Simulation summary

crystal; space group; system; functional; energy of formation [eV]
BaAg2SnSe4; I222; neutral Ba vacancy, 32-atom cell, from the pure elements; SevenNet-l3i5 (machine-learned potential); 5.0